| Crystal | System | Functional | r(Co-O), leaving ligand, reactant geometry [Å] | Cumulative Wiberg-Mayer bond order of the leaving ligand to the remaining fragment | Relaxed bond force constant k_relaxed for the bond that dissociates [N/m] | Atoms-in-molecules (AIM) charge on the leaving ligand in the reactant [e] | Electronic dissociation energy to frozen fragments [kJ mol⁻¹] |
|---|---|---|---|---|---|---|---|
| the gas-phase reaction Co(CO)2(NO)(thf) → Co(CO)2(NO) + THF | thf: tetrahydrofuran | PBE0-D3(BJ) | 2.108 | 0.14 | 76 | 0.06 | 82 |
| gas-phase reaction CoCl2(OH2) → CoCl2 + H2O | - | PBE0-D3(BJ) | 2.068 | 0.21 | 88 | 0.07 | 87 |